Simulation summary

Crystal  Space group  System  Functional  Remark  Result
bare Cu(111)  -  reaction PhPO3H2 → C6H6O3P* + H* (by O-H scission; PhPO3H2 = phenylphosphonic acid), 0.88 nm² cell, gas at 10 Pa  transition-state theory on optB88-vdW//r²SCAN+rVV10  r2SCAN+rVV10 missed its lab check on sticking probabilities; assumes that the H is carried off  log10(r_net / s⁻¹) per site at 150 °C, competing reactions neglected 4.3; log10(r_net / s⁻¹) per site at 250 °C, competing reactions neglected 4.3; log10(r_net / s⁻¹) per site at 350 °C, competing reactions neglected 4.2; log10(r_net / s⁻¹) per site at 450 °C, competing reactions neglected 4.0
gas-phase protolysis Pt(MeCp)(CH3)3 + HCOOH → Pt(HCOO)(MeCp)(CH3)2 + CH4  -  -  PBE0-D3(BJ)//ωB97X-D3(BJ)  the same calculation in ωB97M-V missed its lab check on activation energies  ΔHTS (298 K, singlet, step 2 of 2, vs. separated reactants) 136.9 kJ/mol
wurtzite AlN  P63mc  C on N's site, charge 0, spin 1/2, about Cs symmetry, nucleus: N with 4 Al at 1.89 to 1.92 Å, 3.01 Å from the atom with the most spin, mean of 2 alike  HSE06  -  isotropic part of the nitrogen-14 hyperfine tensor 5.59 MHz; nitrogen-14 anisotropic hyperfine parameter (A∥ − a)/2 2.72 MHz; ¹⁴N nuclear quadrupole coupling constant 0.24 MHz; EFG asymmetry parameter η 0.54; net spin within the atom's Voronoi cell 0.049 electrons; s-orbital spin population in the atom's PAW sphere 0.003 electrons
tetragonal (P42/nmc) HfO2 with Si on 3.12% of the cation sites and Sn on 3.12% of the cation sites  -  stress-free, one quasi-random Hf30SiSnO64 cell  r²SCAN+rVV10  the tetragonal cell is distorted, and is tetragonal only on average  O effective coordination number 3.2; average length of bonds to O 2.098 angstrom
clean Si-Co-Si trilayer-terminated CoSi₂(111)  -  W atom (bonded to 6 C, and to Si of the surface) of intact adsorbed W(CO)6, surface coverage 0.91 nm⁻²  r²SCAN+rVV10  partly dissociated, with a bond stretched by over 18%; at best metastable, as a reacted form is lower  shortest W–C bond 2.00 angstrom; distance from W to its farthest bonded C neighbor 2.52 angstrom; W(adsorbate)-Si(surface) bond distance 2.60 angstrom; z coordinate relative to the highest non-hydrogen atom of the slab without adsorbate 2.2 angstrom
gaseous Ir(CO)4⁺  -  singlet, cation of: tetracarbonyliridium  ωB97X-D3(BJ)  -  Hirshfeld charge on Ir 0.12 e; Hirshfeld charge on each CO ligand 0.22 e
Al(CH₃)₃Br(a) → Al(CH₃)₃(a) + Br(a) on the Al-terminated (110) face of Al₃Ta  -  -  harmonic transition-state theory on optB88-vdW//rev-vdW-DF2  the same calculation in rev-vdW-DF2 missed its lab check on barriers; only an estimate, as no saddle converged  lg(k_fwd/s⁻¹) at 200 °C 10.9; lg(k_fwd/s⁻¹) at 300 °C 11.4; lg(k_fwd/s⁻¹) at 400 °C 11.8; log10 of the site-normalized backward rate constant in s⁻¹ at unit coverages, 300 °C 9.8
low-density a-InGaZnO₄ (ρ = 5.53 g/cm³)  -  O atom (bonded to 2 In, 1 Ga and 1 Zn at 1.86 to 2.32 Å), quenched, defect-free, sample ID 7  r²SCAN with semicore states  such values missed their lab check; a learned potential made the glass  C_Q(¹⁷O) 4.48 MHz
CH₃CH₂I* dissociation to C₂H₅* + I* at the (111) surface of nickel  -  -  harmonic transition-state theory on rev-vdW-DF2  this method missed its lab check on barriers; only an estimate, as no saddle converged  lg(k_fwd/s⁻¹) at 200 °C 7.9; lg(k_fwd/s⁻¹) at 300 °C 8.8; lg(k_fwd/s⁻¹) at 400 °C 9.4; log10 of the site-normalized backward rate constant in s⁻¹ at unit coverages, 300 °C -1.0; log10 of the reactive sticking coefficient at 300 °C 0.0
gas-phase reaction S(OiPr)2 → SH(OiPr) + Me2CO  -  -  r²SCAN-D4//PBE0-D3(BJ)  not checked against measurements  enthalpy of activation, ΔH‡, at T = 298 K for one step 179.5 kJ/mol
gas-phase dissociative ionization e⁻ + Ta(O)H(OiPr)2 → Ta(O)H(OiPr)⁺ + OiPr + 2 e⁻  -  -  PBE0-D3(BJ)//ωB97X-D3(BJ)  not checked against measurements  thermodynamic energy threshold E_thr at 0 K 12.54 eV
gaseous Os(OH)  -  name: hydroxoosmium  PBE0-D3(BJ)//ωB97X-D3(BJ)  not checked against measurements  IE_ad 8.25 eV; VEA 0.90 eV; adiabatic electron affinity 1.07 eV; VDE (anion) 1.44 eV
CH₃C(CH₂)O* → CH₃C(CH)O* + H* on N/Ti-terminated TiN(100)  -  -  harmonic transition-state theory on RPBE//rev-vdW-DF2  -  lg(k_fwd/s⁻¹) at 200 °C 0.1; lg(k_fwd/s⁻¹) at 300 °C 2.3; lg(k_fwd/s⁻¹) at 400 °C 3.8; log10 of the site-normalized backward rate constant in s⁻¹ at unit coverages, 300 °C 8.9
I⁺ elimination from SiOI₂⁺ in vacuum to yield SiOI  -  -  ωB97M-V//ωB97X-D3(BJ)  not checked against measurements  energy change on dissociation at 0 K 3.05 eV
surface reaction CH₂CH_ads → CH₂_ads + CH_ads on tetragonal WSi₂(112), Si termination  -  -  harmonic transition-state theory on optB88-vdW//rev-vdW-DF2  the same calculation in rev-vdW-DF2 missed its lab check on barriers; the surface itself rearranges  lg(k_fwd/s⁻¹) at 200 °C 4.3; lg(k_fwd/s⁻¹) at 300 °C 5.9; lg(k_fwd/s⁻¹) at 400 °C 7.0; log10 of the site-normalized backward rate constant in s⁻¹ at unit coverages, 300 °C 2.4
zincite (ZnO)  -  B on Zn's site, charge +1, no free-carrier scattering, 1e20 defects/cm³  HSE06 (partly with r²SCAN force constants) + T-matrix and Boltzmann transport  the same calculation in r2SCAN missed its lab check on dopants that give free carriers; the defect's scattering is probably a little low; the longest shear waves are probably too slow  average defect scattering rate of 0.5 THz phonons from the force-constant difference alone 0.034 ns⁻¹; average defect scattering rate of 1 THz phonons from the force-constant difference alone 0.38 ns⁻¹
CH₂N(ads) on Al-terminated CuAl₂(001), θ phase  -  -  rev-vdW-DF2  -  sum of net atomic Bader charges over the adsorbate -2.07 e; work function shift on adsorption at 1 adsorbate per 1.46 nm² 0.06 eV; highest harmonic wavenumber of the adsorbate 2961 1/cm
amorphous Ga-Zn oxide (Ga:Zn = 2:1)  -  O vacancy holding two H (charge +1; as two H on metals; the missing O was bonded to 2 Ga and 1 Zn; nearest metals Zn at 1.8 Å, Ga at 1.9 Å, Ga at 2.2 Å, Ga at 3.0 Å and Ga at 3.3 Å)  r2SCAN  not checked against measurements; a learned potential made the glass; the structure isn't a minimum in HSE06; this form is never the stable one in HSE06  second-moment width √M2 of the full In, Ga and H ESR hyperfine envelope 15.2 mT; root-mean-square width of the entire electron spin resonance spectrum arising from indium, gallium and hydrogen hyperfine interactions (neglecting the nucleus that broadens it most) 8.9 mT; spin-density participation ratio normalised to a cell of about 170 atoms 0.050
gas-phase dissociative ionization e⁻ + InMeI2 → InMeI + I⁺ + 2 e⁻  -  -  r²SCAN-D4//ωB97X-D3(BJ)  not checked against measurements  thermodynamic energy threshold E_thr at 0 K 13.15 eV
amorphous indium gallium zinc oxide with an atomic ratio of In:Ga:Zn = 2:1:1  -  O atom (bonded to 1 In and 3 Zn; 3.29 Å from the defect) at interstitial H (charge -1; as a hydroxyl; nearest metals Zn at 2.5 Å, Zn at 2.6 Å, In at 2.6 Å, In at 2.8 Å and Ga at 2.8 Å)  HSE06 on r²SCAN geometries  such values missed their lab check; a learned potential made the glass; metals trap two of the electrons, and in HSE06 such forms are almost never as stable as charge +1; includes a lasting rearrangement of the glass  C_Q(¹⁷O) -2.32 MHz
alpha-antimony telluride  -  F interstitial defect (Fᵢ)  r²SCAN+rVV10  -  nearest-neighbor F-Sb distance (charge state -1) 2.04 angstrom
AlN (wurtzite), Ca content 4.17% and Ti content 4.17% of cation sites  -  cell and ions relaxed to zero stress, single Al₄₄Ca₂Ti₂N₄₈ SQS cell  HSE06  the same calculation in r2SCAN+rVV10 missed its lab check  thickness-extensional coupling factor squared, k_t² 8.2 %
monoclinic hafnium oxide  -  complex formed by substitutional Mg on the Hf site and substitutional N on the O site (Mg_Hf–N_O), lowest-energy configuration for each charge state  HSE06  not checked against measurements  relaxation volume ΔV_rel of the 0 charge state 0.6 Å³
the gas-phase dissociation ZnEt(NHMe) → Zn(NHMe) + C2H5  -  -  B2GP-PLYP-D3(BJ)//ωB97X-D3(BJ)  not checked against measurements  0 K bond dissociation energy 2.91 eV